First-principles data

SrPtGe3 [I4mm], (101) surface, ending in half a plane of Sr over Ge; r²SCAN; E_vac − EF: 2.92 eV
scheelite LaNbO4, substitutional vanadium on the Nb site; r²SCAN with HSE06 band edges (remark: further charges may be stable; Its formation energy is below zero at every Fermi level, so either the crystal takes up this defect in bulk, or a competing phase that would limit it isn't listed); no. of unpaired e⁻ (charge +2): 0.00; no. of unpaired e⁻ (charge 0): 0.00; no. of unpaired e⁻ (charge -1): 1; no. of unpaired e⁻ (charge -2): 2
Mg2C [Fm-3m], Er on Mg's site; HSE06 (remark: 4f levels left out); transition level ε(0/+1) measured from the VBM: 1.38 eV; transition level ε(0/+1) measured down from the CBM: 0.02 eV
(1 3 0)-oriented orthorhombic CaReO4Cl·2H2O surface [Cmcm, no. 63], terminated by O (out of ReO4), with ClH2, ReO3 (out of ReO4) and Ca beneath, from the bulk band edges; HSE06; CBM depth below vacuum: 4.04 eV
(1 1 1)-oriented cubic Laves phase NdPt2 surface, terminated by a half layer of Nd, with 3 Pt beneath; r²SCAN; E_vac − EF: 2.78 eV
trigonal Pt2Ga3 intermetallic [P-3m1, no. 164], (0001) surface plane, Ga-terminated, with Pt beneath; r²SCAN; surface energy σ: 1.19 J/m²
(0001)-oriented hexagonal terbium manganese gallium silicide Tb3Mn3Ga2Si surface [P-62m, no. 189], Mn3Ga2-terminated, with Tb3Si beneath; r²SCAN; E_vac − EF: 4.01 eV
Sb4As2Se3 [C2/m], (101) surface, ending in SbAs (out of Sb4As2Se3) over Sb3AsSe3 (out of Sb4As2Se3) and Sb4As2Se3; r²SCAN+rVV10; outward relaxation of surface As atoms relative to the slab center: -0.10 Å; outward relaxation of surface Sb atoms relative to the slab center: -0.32 Å
tetragonal Ba3Sn2 intermetallic [P43212, no. 96]; r²SCAN with HSE06 band edges; Fermi-level limit for hole doping measured upward from the top of the valence band: -0.33 eV; depth of the n-type pinning level below EC: -0.17 eV
(10-11)-oriented hexagonal lanthanum chromium germanide LaCrGe3 surface [P63/mmc, no. 194], Ge-terminated, with La beneath; r²SCAN; E_vac − EF: 3.45 eV
Ba(PF6)F [P-1], (010) surface, ending in half a plane of F over F, from the bulk band edges; HSE06; ionisation energy: 9.88 eV
(1 1 0)-oriented orthorhombic gadolinium zirconium oxide Gd2ZrO5 surface [Cmcm, no. 63], terminated by 2 O, with O beneath, from the bulk band edges; HSE06; ionisation energy: 6.62 eV
BiCuPdSe3 [P212121], Ni on Cu's site; r²SCAN with HSE06 band edges (remark: further charges may be stable); E_ZPL (hole capture, initial charge 0): 0.65 eV; relaxation energy for hole capture in charge state 0: 0.08 eV; luminescence peak if a centre of charge 0 captures a hole radiatively: 0.57 eV; PL FWHM (300 K, hole capture, initial charge 0): 0.15 eV
rhombohedral MgCN2 [R-3m, no. 166], missing N atom (v_{N}), optimal growth conditions for forming the defect; r²SCAN with HSE06 band edges (remark: further charges may be stable); formation energy (EF = Eg/2): 1.57 eV
cubic ordered Mg0.125Cd0.875Te [F-43m, no. 216], substitutional In on the Cd site (In_{Cd}), 4b (0.5, 0.5, 0.5); DD-RSH-CAM (remark: further charges may be stable); transition level ε(−1/+1) measured from the VBM: 2.16 eV; transition level ε(−1/+1) measured down from the CBM: 0.03 eV
(0 1 -1)-oriented triclinic CoSeO4·5H2O surface [P-1, no. 2], terminated by H (out of OH3), with H (out of OH), O, a half layer of O, H, H, a half layer of O, O (out of OH), SeH, OH2 (out of OH3) and H beneath; r²SCAN+U+rVV10; position of filled surface states above the valence band edge: 0.21 eV; azimuthally averaged tensile surface stress: 0.1 N/m